DFT results

Crystal & Symmetry & Theory & Polycrystalline longitudinal sound velocity [km/s] & v_t (polycrystal) [km/s] & θ_D^el [K] \\
\hline
monoclinic AlPt2Si2 & C2/m & DFT (PBEsol) & 4.872 & 2.319 & 308.5 \\
cubic HfV4W & F-43m & PET-OMat-S (machine-learned potential) & 4.579 & 1.768 & 241.0 \\